DFT results

Formula	Space group	Case	Functional	Computed largest energy gap near the Fermi level [eV]	Computed occupied-unoccupied gap [eV]
Rb4Au2SbBi	Amm2	Sb(Bi)^0, 32-atom supercell	r2SCAN+D3(BJ)	1.408	1.408